Calculated properties

I adsorbed on clean Au(100), coverage 3.0 nm⁻², reaction 1/2 I2(g) → I(surface), periodic surface cell, 1.34 nm² in area / RPBE//r2SCAN+rVV10 (remark: r2SCAN+rVV10 missed its lab check) / mean reaction energy (from zero up to this coverage) -0.72 eV / mean reaction energy (from 0.7 per nm² up to this coverage) -0.71 eV